DFT results

crystal, space group, system, theory, remark, E(1+/2+) - E_VBM [eV], E_CBM - E(1+/2+) [eV]
In3AlAs4, P-43m, "Rh on In's site, an ordered alloy", HSE, "spin-orbit coupling matters here, and is left out; less sure for a partly filled d or f shell; a charge may not be stable", 0.02, 1.02